Computed values

Ba$_{2}$Cu$_{3}$S$_{5}$ (Cmmm), +3% (001) biaxial strain, out-of-plane dimension fixed by r²SCAN -> D(E) averaged from about 0.2 eV below to about 0.2 eV above E$_{F}$ 0.358 states/eV per atom, strain-induced change in total energy 21.60 meV/atom, direction-averaged in-plane stress σ$_{ip}$ (positive for tension) 4.407 GPa
MgLaCu$_{2}$ (Fm$\bar{3}$m), +3.6% equibiaxial strain in (111) by DFT-LDA -> D(E) averaged from about 0.2 eV below to about 0.2 eV above E$_{F}$ 0.711 states/eV per atom, Fermi velocity averaged over the Fermi surface 4.142 10⁵ m/s, direction-averaged in-plane stress σ$_{ip}$ (positive for tension) 3.221 GPa
KRbCaZn$_{2}$Se$_{4}$ (Cm) by r²SCAN -> average volume per atom 27.5 Å³/atom
Cd$_{5}$ZnTeS$_{3}$Se$_{2}$ (Cm) by HSE -> ρ$_{calc}$ 5.157 g cm⁻³, mean nearest-neighbour distance 2.534 Å, a-axis lattice constant 22.15 Å, b 4.233 Å, c lattice constant 6.930 Å, conventional-cell β 90.06 degrees